{"compound": "hexagonal AuNiSn", "space_group": "No. 189", "method": "PET-OMAD-S (machine-learned potential)", "average volume per atom [Å^3/atom]": 16.4}